Crystal	Symmetry	Method	Density [g/cm3]	E_compound − E_competing phases [meV atom⁻¹]	Cohesive energy per atom [eV/atom]
Ge4SiS6	Cc	r2SCAN+rVV10	3.26	123	3.89